With DFT-r2SCAN, we obtain for the (1 0 1) face of Nb<sub>4</sub>VGa<sub>3</sub> (I4/mcm) (slab thickness = 11.1 Å) a work function of 4.0 eV. Calculations on a (110)-oriented film of MgY<sub>2</sub>Ag (≈10-Å-thick layer) with DFT-r2SCAN yield a work function of 3.7 eV.